crystal, case, method, remark, harmonic band position averaged over modes with intensities as weights [1/cm]
hydroxylated (101) face of α-cristobalite SiO₂ with 4.9 OH nm⁻² present as single silanols, "band of the antisymmetric deformation of CH3 bonded to O (2 modes per cell) at the reacting site after the step O-H* + SiMe3(OMe) → O-SiMe2(OMe)* + CH4, 1.6 nm² cell", rev-vdW-DF2, such values missed their lab check in r2SCAN+rVV10; the product may have lower forms, 1446